First-principles data

| Compound | Symmetry | Method | Result |
|---|---|---|---|
| La2 Rh4 Zn3 | #64 | r2SCAN | bare intraband plasma frequency ħω_p 2.34 eV; smallest principal value of unscreened ħω_p 2.11 eV; lowest volume plasmon energy Ep 12.28 eV; total solar absorptance of an opaque surface 42 %; light transmittance τv of a 10 nm layer 20 %; width of the energy range where the principal components of Re ε differ in sign 0.00 eV |
| Ba1 P2 Pt1 | #10 | r2SCAN | bare intraband plasma frequency ħω_p 1.81 eV; smallest principal value of unscreened ħω_p 1.17 eV; lowest volume plasmon energy Ep 12.70 eV; total solar absorptance of an opaque surface 61 %; light transmittance τv of a 10 nm layer 35 %; width of the energy range where the principal components of Re ε differ in sign 0.00 eV |
| Ca1 Ge1 Pd2 | #63 | r2SCAN | bare intraband plasma frequency ħω_p 4.47 eV; smallest principal value of unscreened ħω_p 2.18 eV; lowest volume plasmon energy Ep 11.49 eV; LSPR quality factor −ε′/ε″ (λ = 633 nm) 0.37; total solar absorptance of an opaque surface 42 %; light transmittance τv of a 10 nm layer 34 % |
| Al4 Au1 Ge2 La1 | #166 | r2SCAN | bare intraband plasma frequency ħω_p 3.51 eV; smallest principal value of unscreened ħω_p 1.93 eV; lowest volume plasmon energy Ep 14.52 eV; total solar absorptance of an opaque surface 51 %; light transmittance τv of a 10 nm layer 20 %; width of the energy range where the principal components of Re ε differ in sign 0.06 eV |
| As2 C3 Ti5 | #166 | r2SCAN | bare intraband plasma frequency ħω_p 3.69 eV; lowest volume plasmon energy Ep 21.56 eV; total solar absorptance of an opaque surface 46 %; light transmittance τv of a 10 nm layer 26 %; width of the energy range where the principal components of Re ε differ in sign 0.00 eV; interband ε2 averaged over 800–2500 nm 30 |
| Rh3 Sb1 | #221 | r2SCAN | bare intraband plasma frequency ħω_p 3.58 eV; lowest volume plasmon energy Ep 19.97 eV; total solar absorptance of an opaque surface 37 %; light transmittance τv of a 10 nm layer 8 %; interband ε2 averaged over 800–2500 nm 30 |
| Ge2 In1 Ni3 | #191 | r2SCAN | bare intraband plasma frequency ħω_p 4.76 eV; smallest principal value of unscreened ħω_p 3.36 eV; lowest volume plasmon energy Ep 15.54 eV; LSPR quality factor −ε′/ε″ (λ = 633 nm) 0.42; total solar absorptance of an opaque surface 41 %; light transmittance τv of a 10 nm layer 35 % |
| PuNi3-type NdIr3 | - | r2SCAN | bare intraband plasma frequency ħω_p 3.03 eV; smallest principal value of unscreened ħω_p 2.92 eV; lowest volume plasmon energy Ep 14.31 eV; LSPR quality factor −ε′/ε″ (λ = 633 nm) 0.27; total solar absorptance of an opaque surface 35 %; light transmittance τv of a 10 nm layer 16 % |
| In3 Mg1 Pt12 | #123 | r2SCAN | bare intraband plasma frequency ħω_p 4.51 eV; smallest principal value of unscreened ħω_p 3.88 eV; lowest volume plasmon energy Ep 22.73 eV; total solar absorptance of an opaque surface 37 %; light transmittance τv of a 10 nm layer 13 %; width of the energy range where the principal components of Re ε differ in sign 0.00 eV |
| FeCoIr2 | I-4m2 | r2SCAN | bare intraband plasma frequency ħω_p 4.68 eV; smallest principal value of unscreened ħω_p 4.18 eV; total solar absorptance of an opaque surface 32 %; light transmittance τv of a 10 nm layer 9 %; width of the energy range where the principal components of Re ε differ in sign 0.00 eV; interband ε2 averaged over 800–2500 nm 62 |
| La2Ag3ZnGa4 | P-4m2 | r2SCAN | bare intraband plasma frequency ħω_p 4.87 eV; smallest principal value of unscreened ħω_p 4.11 eV; lowest volume plasmon energy Ep 12.32 eV; LSPR quality factor −ε′/ε″ (λ = 633 nm) 0.33; total solar absorptance of an opaque surface 38 %; light transmittance τv of a 10 nm layer 31 % |
| C4 Hf3 Ti1 | #65 | r2SCAN | bare intraband plasma frequency ħω_p 3.63 eV; lowest volume plasmon energy Ep 21.63 eV; total solar absorptance of an opaque surface 51 %; light transmittance τv of a 10 nm layer 31 %; width of the energy range where the principal components of Re ε differ in sign 0.00 eV; interband ε2 averaged over 800–2500 nm 25 |